Calculated properties

Ta2V4O9 [R-3c] was studied in r2SCAN+U, where its theoretical density equals 7.27 g/cm³.
Within DFT-r2SCAN, Ti6Os5Cd [P4/mmm] is found to have a theoretical density of 12.27 g/cm³, a decomposition energy ΔEd (compound minus competing phases) of 27 meV/atom, an E_coh per atom of 6.47 eV atom⁻¹ and a DOS at EF of 0.37 per eV per atom.
Within DFT-r2SCAN, CsBaCrN3 [Cmce] is found to have a theoretical density of 5.21 g/cm³, a decomposition energy ΔEd (compound minus competing phases) of 71 meV/atom and an E_coh per atom of 4.10 eV atom⁻¹.
BaAgScTe3 [Pnma, #62] was studied in DFT-r2SCAN, where its theoretical density equals 5.91 g/cm³, its decomposition energy ΔEd (compound minus competing phases) equals -15 meV/atom and its E_coh per atom equals 3.99 eV atom⁻¹.
Within r2SCAN+rVV10, Pr2Pt2O7 [Fd-3m, #227] is found to have a theoretical density of 9.11 g/cm³ and a decomposition energy ΔEd (compound minus competing phases) of -41 meV/atom.
Within DFT-r2SCAN, Ga6ON5 [P3m1] is found to have a theoretical density of 5.99 g/cm³, a decomposition energy ΔEd (compound minus competing phases) of 51 meV/atom and an E_coh per atom of 4.44 eV atom⁻¹.
Within r2SCAN+rVV10, InTaCl3 [R-3, #148] is found to have a theoretical density of 5.25 g/cm³, a decomposition energy ΔEd (compound minus competing phases) of 55 meV/atom and an E_coh per atom of 4.26 eV atom⁻¹.
SnO [R3, #146] was studied in r2SCAN+rVV10, where its theoretical density equals 6.16 g/cm³, its decomposition energy ΔEd (compound minus competing phases) equals 89 meV/atom and its E_coh per atom equals 4.53 eV atom⁻¹. In the lab, SnO (P4/nmm) shows a cohesive energy of 837.1 kJ/mol (atomisation enthalpy at 298 K). In the lab, SnO (tetragonal, PbO (red) type, P4/nmm) shows a density of 6.4 g/cm³ (X-ray).
Within DFT-r2SCAN, Pt3AuO6 [Cmmm, #65] is found to have a theoretical density of 12.35 g/cm³, an E_coh per atom of 4.21 eV atom⁻¹ and a DOS at EF of 0.155 per eV per atom.
Within DFT-PBEsol, WRh2 [Cmcm, #63] is found to have a theoretical density of 15.31 g/cm³, a decomposition energy ΔEd (compound minus competing phases) of 48 meV/atom and a DOS at EF of 0.82 per eV per atom.
ZnGaAsS [Pmm2, #25] was studied in DFT-r2SCAN, where its theoretical density equals 4.75 g/cm³, its decomposition energy ΔEd (compound minus competing phases) equals 24 meV/atom and its E_coh per atom equals 3.23 eV atom⁻¹.
Pb3BiTe2 [P-3m1, #164] was studied in r2SCAN+rVV10, where its theoretical density equals 8.90 g/cm³, its decomposition energy ΔEd (compound minus competing phases) equals 93 meV/atom, its E_coh per atom equals 3.04 eV atom⁻¹ and its DOS at EF equals 0.74 per eV per atom.
PdPt3Si4S4 [R3, #146] was studied in r2SCAN+rVV10, where its theoretical density equals 7.96 g/cm³, its decomposition energy ΔEd (compound minus competing phases) equals 73 meV/atom and its E_coh per atom equals 5.27 eV atom⁻¹.
GdAgTi2O6 [Pmc21, #26] was studied in DFT-r2SCAN, where its theoretical density equals 6.67 g/cm³, its decomposition energy ΔEd (compound minus competing phases) equals 1 meV/atom and its E_coh per atom equals 6.33 eV atom⁻¹.
Within DFT-r2SCAN, HfZrO4 [I-4m2] is found to have a theoretical density of 6.51 g/cm³, a decomposition energy ΔEd (compound minus competing phases) of 41 meV/atom and an E_coh per atom of 7.63 eV atom⁻¹.
Within r2SCAN+rVV10, Sr3YO4 [I-43m] is found to have a theoretical density of 5.42 g/cm³, an E_coh per atom of 5.75 eV atom⁻¹ and a DOS at EF of 0.208 per eV per atom.
Li2MgGa [F-43m, #216] was studied in DFT-r2SCAN, where its theoretical density equals 2.62 g/cm³, its decomposition energy ΔEd (compound minus competing phases) equals 8 meV/atom, its E_coh per atom equals 2.18 eV atom⁻¹ and its DOS at EF equals 0.28 per eV per atom.
Sc2RhIr [Fm-3m, #225] was studied in DFT-r2SCAN, where its theoretical density equals 9.66 g/cm³, its decomposition energy ΔEd (compound minus competing phases) equals -6 meV/atom, its E_coh per atom equals 6.27 eV atom⁻¹ and its DOS at EF equals 0.27 per eV per atom.
ZnGeO3 [P1, #1] was studied in DFT-r2SCAN, where its theoretical density equals 6.48 g/cm³, its decomposition energy ΔEd (compound minus competing phases) equals 175 meV/atom and its E_coh per atom equals 4.37 eV atom⁻¹.
Within r2SCAN+rVV10, Ba2SnSbO6 [I4/mmm, #139] is found to have a theoretical density of 6.97 g/cm³, a decomposition energy ΔEd (compound minus competing phases) of 23 meV/atom and an E_coh per atom of 5.20 eV atom⁻¹.
Within DFT-r2SCAN, La2CuSi3 [P-6m2, #187] is found to have a theoretical density of 5.49 g/cm³, a decomposition energy ΔEd (compound minus competing phases) of 97 meV/atom, an E_coh per atom of 5.01 eV atom⁻¹ and a DOS at EF of 0.47 per eV per atom.
Within DFT-r2SCAN, Mg2In [P-62m, #189] is found to have a theoretical density of 4.00 g/cm³, a decomposition energy ΔEd (compound minus competing phases) of -7 meV/atom, an E_coh per atom of 2.07 eV atom⁻¹ and a DOS at EF of 0.32 per eV per atom.
Within DFT-r2SCAN, SmPd5Ag4 [P4/mmm] is found to have a theoretical density of 10.91 g/cm³, a decomposition energy ΔEd (compound minus competing phases) of 12 meV/atom and a DOS at EF of 0.28 per eV per atom.
Within DFT-r2SCAN, CaSiTeO6 [P21/c, #14] is found to have a theoretical density of 4.34 g/cm³, a decomposition energy ΔEd (compound minus competing phases) of 201 meV/atom and an E_coh per atom of 5.01 eV atom⁻¹.